{"compound": "Ba3Au4", "space_group": "Immm", "method": "DFT-LDA", "remark": "doubtful: it includes the strain energy of another functional's geometry", "formation energy [eV per atom]": -0.63}
{"compound": "Y5RhAu4", "space_group": "P4/mmm", "method": "PET-OMAD-S (machine-learned potential)", "formation energy [eV per atom]": -0.85}
{"compound": "Rb2SSe2", "space_group": "Cmc21", "method": "GGA-PBEsol", "formation energy [eV per atom]": -0.78}
{"compound": "Cu2CdSiTe4", "space_group": "Pmn21", "method": "r²SCAN", "formation energy [eV per atom]": -0.23}
{"compound": "GaBiTe2", "space_group": "R-3m", "method": "DFT-LDA", "remark": "doubtful: it includes the strain energy of another functional's geometry", "formation energy [eV per atom]": -0.17}
{"compound": "YSc2InN4", "space_group": "P2/m", "method": "r²SCAN+rVV10", "formation energy [eV per atom]": -1.63}
{"compound": "Sn2PtS3Se3", "space_group": "P3m1", "method": "r²SCAN+D3(BJ)", "formation energy [eV per atom]": -0.48}
{"compound": "BaAs", "space_group": "P-62m", "method": "SCAN", "remark": "doubtful: it includes the strain energy of another functional's geometry", "formation energy [eV per atom]": -1.26}
{"compound": "CuBS2", "space_group": "P21", "method": "WC", "remark": "doubtful: it includes the strain energy of another functional's geometry", "formation energy [eV per atom]": -0.32}
{"compound": "Co2Pt7", "space_group": "Fmmm", "method": "MACE-MPA-0 (machine-learned potential)", "formation energy [eV per atom]": -0.07}
{"compound": "NbMo3S8", "space_group": "Cm", "method": "r²SCAN", "remark": "doubtful: it includes the strain energy of another functional's geometry", "formation energy [eV per atom]": -1.05}
{"compound": "Cu2Ag7", "space_group": "P-31m", "method": "GGA-PBEsol", "formation energy [eV per atom]": 0.07}